InGaZnO<sub>4</sub> (amorphous, low density, 5.53 g/cm³), O atom (bonded to 2 In, 1 Ga and 1 Zn; to 1 In, 1 Ga and 1 Zn without the defect; 3.36 Å from the defect) at an O vacancy (charge 0; the missing O was bonded to 2 In and 1 Ga; nearest metals In at 1.5 Å, In at 2.0 Å, Ga at 2.9 Å, Ga at 3.2 Å and In at 3.2 Å) by LAK on r2SCAN geometries (remark: such values missed their lab check; a learned potential made the glass) -> quadrupole coupling C_Q of ¹⁷O 4.15 MHz